Simulation summary

Formula  Symmetry  Theory  Computed band gap [eV]
BaLiH₃  Pm-3m  hybrid DFT (HSE06)  3.3
Sr5Ga6O14  P21/c  hybrid DFT (HSE06)  4.8